First-principles data

[r²SCAN] trigonal Co4Fe3Ge2 (P-3m1, no. 164): Δa/a (%) per 1% ΔV/V = 0.32, Δc/c (%) per 1% ΔV/V = 0.35
[r2SCAN+rVV10] tetragonal ZnAg2SiTe4 (I-42m, no. 121): Δa/a (%) per 1% ΔV/V = 0.37, Δc/c (%) per 1% ΔV/V = 0.26
[r²SCAN] α-B2O3 (P3121): Δa/a (%) per 1% ΔV/V = 0.16, Δc/c (%) per 1% ΔV/V = 0.68
[r²SCAN] FeB-type HfSi (Pnma): Δa/a (%) per 1% ΔV/V = 0.36, percentage b-axis strain at 1% volumetric strain = 0.34, Δc/c (%) per 1% ΔV/V = 0.30